Computed values

La₄O (P3m1)
functional: r2SCAN meta-GGA
D_calc: 6.32 g/cm3
cohesive energy: 4.91 eV/atom
density of states at the Fermi level: 0.57 per eV per atom